DFT results

Ti2PdNi3Al2 (space group P3m1, #156) | PBEsol+DMFT | largest lasting moment of a d shell in the paramagnet: 0.148 μB | largest instantaneous moment of a d shell: 1.623 μB | mass enhancement of the quasiparticles: 1.186
AlSCl (space group R3m, #160), +1.6% uniaxial strain along [11-20] | HSE06+D3 | lattice constant a: 3.627 Å | lattice constant c: 18.81 Å | density: 2.174 g/cm³ | mean distance to the nearest neighbour: 2.150 Å | shortest distance from Al to its first shell of neighbours: 2.077 Å | longest distance from Al to its first shell of neighbours: 2.310 Å; vs measured: unstrained AlSCl (orthorhombic): density = 1.87 g/cm³